Computed values

At the r²SCAN molecular dynamics level, the recoil ejection of NH from the surface of β-Si3N4(0001) with 6.0 F and 6.0 NH per nm² (kick 25° from the outward normal at a random open azimuth to the group NH as a whole, which has 2 N-Si bonds to the surface and whose N lies 1.32 Å below the highest atom, 1.50 nm² cell at 0 K, one trajectory after a recoil of 11.47 eV) shows an out-of-plane translational kinetic energy of the NH group at time 5.43 fs of 6.82 eV, an out-of-plane translational kinetic energy of the NH group at time 11.43 fs of 3.30 eV, an out-of-plane translational kinetic energy of the NH group at time 20.79 fs of 1.55 eV, an out-of-plane translational kinetic energy of the NH group at time 32.24 fs of 1.51 eV, an out-of-plane translational kinetic energy of the NH group at time 42.5 fs of 1.74 eV and an out-of-plane translational kinetic energy of the NH group at time 53.44 fs of 1.79 eV.